Computed values

Task: estimate the rev-vdW-DF2 result for the Re-on-Zr defect in suspended monolayer β-ZrNCl (remark: a further charge may be stable).
Answer: most stable charge state for E_F at midgap 1 e